Calculated properties

Calculations on a nanosheet of MoSeTe (-3% uniaxial strain along a shortest lattice vector) with DFT-PBE yield a lowest optical-branch frequency at the BZ center (negative for an imaginary mode) of 133.1 cm-1.
Calculations on LaYGa2S6 (P4/mmm) with SevenNet-l3i5 (machine-learned potential) yield a lowest optical-branch frequency at the BZ center (negative for an imaginary mode) of -163.9 cm-1.
Calculations on Mn2SSe (R-3m) (+4.5% biaxial strain in the (0001) plane) with SevenNet-0 (machine-learned potential) yield a lowest optical-branch frequency at the BZ center (negative for an imaginary mode) of 100.6 cm-1.
With DFT-PBEsol, we obtain for TiCu (P-6m2) (-2.4% biaxial strain in the (0001) plane, other dimensions held) a lowest optical-branch frequency at the BZ center (negative for an imaginary mode) of 125.0 cm-1.
With DFT-PBE, we obtain for BC2N (Pmm2) (-2.25% biaxial strain in the (100) plane, other dimensions held) a lowest optical-branch frequency at the BZ center (negative for an imaginary mode) of 707.9 cm-1 and an average high-frequency dielectric constant of 5.640.
With PET-OMAD-S (machine-learned potential), we obtain for WMo2 (P-3m1) (+2.4% uniaxial strain along [0001], other dimensions held) a lowest optical-branch frequency at the BZ center (negative for an imaginary mode) of 173.9 cm-1.
With DFT-PBE, we obtain for Zn3S2Te (I-4m2) (-4.5% biaxial strain in the (001) plane) a lowest optical-branch frequency at the BZ center (negative for an imaginary mode) of 55.60 cm-1.
Calculations on PbCdSSe (R3m) with vdW-DF-C09 yield a lowest optical-branch frequency at the BZ center (negative for an imaginary mode) of 69.63 cm-1.
With AM05, we obtain for Mg2SeTe (R3m) a lowest optical-branch frequency at the BZ center (negative for an imaginary mode) of 46.02 cm-1.
Calculations on SiO2 (R32) with PET-OMAD-S (machine-learned potential) yield a lowest optical-branch frequency at the BZ center (negative for an imaginary mode) of 49.84 cm-1.
Calculations on α-SnO (P4/nmm) with DFT (LDA) yield a lowest optical-branch frequency at the BZ center (negative for an imaginary mode) of 118.2 cm-1.
Calculations on Cd2SSe (P-6m2) with DFT-PBEsol yield a lowest optical-branch frequency at the BZ center (negative for an imaginary mode) of 60.57 cm-1.
With DFT-PBEsol, we obtain for NbRuCoAl (P4mm) (-0.8% biaxial strain in the (001) plane) a lowest optical-branch frequency at the BZ center (negative for an imaginary mode) of 165.7 cm-1.
With MACE-MPA-0+D3(BJ) (machine-learned potential), we obtain for Cd3H4O5 (P-3m1) a lowest optical-branch frequency at the BZ center (negative for an imaginary mode) of 15.13 cm-1.
Calculations on YScN2 (I4_1/amd) with PET-OMat-S (machine-learned potential) yield a lowest optical-branch frequency at the BZ center (negative for an imaginary mode) of -42.44 cm-1.
Calculations on HgBaBi (P-6m2) with DFT-PBE yield a lowest optical-branch frequency at the BZ center (negative for an imaginary mode) of -37.98 cm-1.
Calculations on Ge3C (P-4m2) with PET-OMat-S (machine-learned potential) yield a lowest optical-branch frequency at the BZ center (negative for an imaginary mode) of 111.1 cm-1.
With MACE-MPA-0 (machine-learned potential), we obtain for PdAuAgBi (R-3m) a lowest optical-branch frequency at the BZ center (negative for an imaginary mode) of 27.99 cm-1.
With PET-MAD-S 1.6 (machine-learned potential), we obtain for Ga3Al3NAs5 (Pm) a lowest optical-branch frequency at the BZ center (negative for an imaginary mode) of 62.13 cm-1.
Calculations on Ge2SSe3 (C2) (+1.6% uniaxial strain along [001], other dimensions held) with DFT-PBE yield a lowest optical-branch frequency at the BZ center (negative for an imaginary mode) of 48.58 cm-1, an average high-frequency dielectric constant of 6.644 and an isotropically averaged refractive index n(λ → ∞) of 2.578.
With DFT-PBEsol, we obtain for alpha-Ta2C (P-3m1) (-2.4% biaxial strain in the (0001) plane) a lowest optical-branch frequency at the BZ center (negative for an imaginary mode) of 131.8 cm-1.
Calculations on hexagonal close-packed Pd with DFT-PBE yield a lowest optical-branch frequency at the BZ center (negative for an imaginary mode) of 65.86 cm-1.
Calculations on V3Mn (Cmmm) with PET-OMat-S (machine-learned potential) yield a lowest optical-branch frequency at the BZ center (negative for an imaginary mode) of 128.2 cm-1.
Calculations on TiPtSi (Pnma) (+2% biaxial strain in the (010) plane) with PET-MAD-S 1.6 (machine-learned potential) yield a lowest optical-branch frequency at the BZ center (negative for an imaginary mode) of 71.30 cm-1.
Calculations on 2H-WSe2 (P6_3/mmc) with DFT (LDA) yield a lowest optical-branch frequency at the BZ center (negative for an imaginary mode) of 25.21 cm-1.
Calculations on GeSi7 (Cmm2) with Tersoff (force field) yield a lowest optical-branch frequency at the BZ center (negative for an imaginary mode) of 129.0 cm-1.
With DFT-PBE, we obtain for elpasolite Cs2LiYCl6 (Fm-3m) a lowest optical-branch frequency at the BZ center (negative for an imaginary mode) of 40.03 cm-1 and an average high-frequency dielectric constant of 2.875.
With DFT-PBEsol, we obtain for RbLuAsI (R3m) (at 1 GPa) a lowest optical-branch frequency at the BZ center (negative for an imaginary mode) of 62.73 cm-1, an average high-frequency dielectric constant of 6.497 and an isotropically averaged refractive index n(λ → ∞) of 2.549.
With WC, we obtain for a nanosheet of Sn2CO2 a lowest optical-branch frequency at the BZ center (negative for an imaginary mode) of 106.5 cm-1.
Calculations on Sn4S2SeTe (I-4m2) with MACE-MPA-0 (machine-learned potential) yield a lowest optical-branch frequency at the BZ center (negative for an imaginary mode) of -95.17 cm-1.
With PET-OMat-S+D3(BJ) (machine-learned potential), we obtain for Ga4SeS3 (P3m1) (+1.5% biaxial strain in the (0001) plane) a lowest optical-branch frequency at the BZ center (negative for an imaginary mode) of 21.26 cm-1.
With PET-OMAD-S (machine-learned potential), we obtain for WSe3 (P4/ncc) (remark: doubtful: it relaxed to a cell whose proportions differ from the given one's by over 8%) a lowest optical-branch frequency at the BZ center (negative for an imaginary mode) of -29.01 cm-1.